DFT results

BO₉Pr₃W in P6₃, No. 173, at T = 300 K
functional: r²SCAN
lattice thermal conductivity within one 100 nm grain (a): 1.8 W/(m K)
lattice thermal conductivity within one 100 nm grain (b): 1.8 W/(m K)
lattice thermal conductivity within one 100 nm grain (c): 2.0 W/(m K)

AsSeTb in Pnma, No. 62, at T = 600 K
functional: r²SCAN
remark: metallic, and in good metals electrons carry most of the heat; the lattice part leaves out scattering by electrons, so may be too high
lattice thermal conductivity within one 100 nm grain (a): 1.2 W/(m K)
lattice thermal conductivity within one 100 nm grain (b): 3.2 W/(m K)
lattice thermal conductivity within one 100 nm grain (c): 2.8 W/(m K)

F₁₅Hf₃In in R3̄c, No. 167, at T = 600 K
functional: r²SCAN
lattice thermal conductivity within one 100 nm grain (a): 1.6 W/(m K)
lattice thermal conductivity within one 100 nm grain (b): 1.6 W/(m K)
lattice thermal conductivity within one 100 nm grain (c): 1.9 W/(m K)

Gd₄O₁₂Zr₃ in P1, No. 1, at T = 300 K
functional: r²SCAN
lattice thermal conductivity within one 100 nm grain (a): 2.0 W/(m K)
lattice thermal conductivity within one 100 nm grain (b): 1.8 W/(m K)
lattice thermal conductivity within one 100 nm grain (c): 1.6 W/(m K)